Computed values

r2SCAN meta-GGA gives Al3 La1 Si1 in No. 107 an energy of formation of -0.40 eV/atom.
PET-OMat-S (machine-learned potential) predicts that As3 In5 P1 Sb1 in No. 160 has a shear modulus (Hill average) of 23.50 GPa, a Young's modulus (Hill average) of 60.25 GPa, an elastic constant C11 of 80.82 GPa, an elastic constant C12 of 29.83 GPa, an elastic constant C13 of 25.87 GPa and an elastic constant C33 of 89.88 GPa.
HSEsol predicts that Si1 Ti1 Zn2 in No. 123 (+2% biaxial strain in the (001) plane) has a calculated band gap of 0.00 eV.
DFT (PBEsol) gives Cs5 Cu1 O2 Te1 in No. 123 (remark: doubtful) a static permittivity of 11.8.